Calculated properties

crystal & system & theory & length of the new B-O bond in the product [Å] \\
\hline
hydroxylated m-HfO$_{2}$(001) (7.6 bridging OH nm⁻²) & reaction O-H* + BCl3 → O-BCl2* + HCl (first ligand exchange), slab area 1.06 nm² per cell & r2SCAN+rVV10 & 1.47 \\